First-principles data

Task: estimate the DFT-PBE result for a neutral vacant molybdenum site (site 2 of 2) in molybdenum mononitride (MoN) (P63/mmc) (supercell of 32 atoms).
Answer: mean outward relaxation of the nearest neighbours around the defect 0.008 Å and largest displacement of a host atom 0.094 Å

Task: estimate the DFT-PBE result for a neutral vacant germanium site (site 1 of 5) in ordered Ge2.5Sn0.5N4 (Pm) (supercell of 28 atoms).
Answer: mean outward relaxation of the nearest neighbours around the defect -0.036 Å and largest displacement of a host atom 0.151 Å

Task: estimate the DFT-PBE result for a neutral Ag-on-In antisite in α′-Ag3In (Pm-3m) (32-atom cell).
Answer: mean outward relaxation of the nearest neighbours around the defect -0.022 Å and largest displacement of a host atom 0.022 Å

Task: estimate the DFT-PBE result for a neutral vacant oxygen site (next to 2 Ge and 1 Si) in SnGe2SiO8 (Cmm2) (supercell of 24 atoms).
Answer: mean outward relaxation of the nearest neighbours around the defect 0.046 Å and largest displacement of a host atom 0.526 Å

Task: estimate the DFT-PBEsol result for a neutral vacant palladium site (next to 9 Pd and 3 Pt) in Pd4Pt (R-3m) (supercell of 35 atoms).
Answer: mean outward relaxation of the nearest neighbours around the defect -0.046 Å and largest displacement of a host atom 0.059 Å

Q: What does rev-vdW-DF2 give for a neutral Sc-on-Sb antisite in ScGe2SbTe5 (P3m1) (36-atom cell)?
A: The mean outward relaxation of the nearest neighbours around the defect is -0.144 Å and the largest displacement of a host atom is 0.266 Å.

Task: estimate the DFT-PBEsol result for a neutral vacant zinc site in ZnSc2SiO6 (P21/c) (supercell of 40 atoms).
Answer: mean outward relaxation of the nearest neighbours around the defect 0.054 Å and largest displacement of a host atom 0.236 Å

Q: What does DFT-PBEsol give for a neutral titanium antisite on the manganese site in CoMnTi2 (Fm-3m) (supercell of 32 atoms)?
A: The mean outward relaxation of the nearest neighbours around the defect is 0.057 Å and the largest displacement of a host atom is 0.057 Å.

Task: estimate the DFT-r2SCAN result for a neutral vacant lithium site (8-fold site) in In2AgLi2 (R3m) (supercell of 35 atoms).
Answer: mean outward relaxation of the nearest neighbours around the defect -0.230 Å and largest displacement of a host atom 0.335 Å

Q: What does PBE+D3(BJ) give for a neutral vacant tellurium site (site 2 of 4) in ReMo3S4Te4 (Pm) (supercell of 24 atoms)?
A: The mean outward relaxation of the nearest neighbours around the defect is -0.111 Å and the largest displacement of a host atom is 0.195 Å.

Q: What does PBE+D3(BJ) give for a neutral O vacancy (site 3 of 3) in Mg4H2O5 (P-3m1) (44-atom cell)?
A: The mean outward relaxation of the nearest neighbours around the defect is 0.011 Å and the largest displacement of a host atom is 0.014 Å.

Task: estimate the DFT-PBE result for a neutral vacant calcium site (6-fold site) in Ca3BAsO3 (P63/mmc) (supercell of 48 atoms).
Answer: mean outward relaxation of the nearest neighbours around the defect 0.127 Å and largest displacement of a host atom 0.220 Å